First-principles data

| Formula | Symmetry | Case | Method | Remark | Result | lab value |
|---|---|---|---|---|---|---|
| SiF4 | I-43m | - | HSE06+D3 | doubtful: two programs disagree under rev-vdW-DF2 | lattice constant a 5.426 Å | a = 5.41 Å (128 K) |
| BeGaAlSe4 | I-4, no. 82 | -1.6% biaxial strain in the (001) plane | DFT-LDA | - | calculated smallest direct gap 1.740 eV | - |
| La3RuBi | R3m | - | r2SCAN meta-GGA | - | volume 32.5 Å³/atom | - |
| ZrVSi | P4/nmm, no. 129 | on the lattice of NbVSi | DFT (PBEsol) | - | calculated band gap 0.00 eV | - |
| AgZnAsO4 | I-4, no. 82 | - | DFT (PBEsol) | without LO-TO splitting | highest zone-center phonon 791 cm-1 | - |
| Rb2NaAlH6 | Fm-3m, no. 225 | - | DFT (PBEsol) | - | static dielectric constant 7.9 | - |
| Cu2InAlO4 | P2/m, no. 10 | - | MS0 | - | electron effective mass 0.58 m_e | - |
| Zr2Mo2C3 | R-3m | - | DFT (PBEsol) | - | density of states within about 0.2 eV of the Fermi level 0.379 states/eV per atom; shear modulus (Hill average) 129.0 GPa; Young's modulus (Hill average) 331.8 GPa; elastic constant C11 452.8 GPa; elastic constant C12 112.8 GPa; elastic constant C13 192.9 GPa | - |
| Cs3Rb5Te4 | Pm, no. 6 | - | SCAN+rVV10 | - | formation energy -1.16 eV/atom | - |
| MgZnSeS | P1, no. 1 | - | DFT-LDA | - | volume 21.6 Å³/atom | - |
| Hg4CdSe2Te3 | Imm2, no. 44 | -1% biaxial strain in the (010) plane | DFT (PBEsol) | - | volume 31.7 Å³/atom | - |
| MgZn3Se2Te2 | P3m1, no. 156 | at 4 GPa | DFT (PBEsol) | - | lowest optical phonon at the zone centre (negative if imaginary) 14.87 cm⁻¹ | - |